DFT results

Formula  Space group  Method  Partial DOS of Sc 3d states at EF per eV and Sc atom  Partial DOS of Ir 5d states at EF per eV and Ir atom  Partial DOS of Pd 4d states at EF per eV and Pd atom  Partial DOS of Ga 4s states at EF per eV and Ga atom  Partial DOS of Ga 4p states at EF per eV and Ga atom
orthorhombic Ga₄IrPdSc₂  #38  r2SCAN  0.83  0.47  0.18  0.033  0.32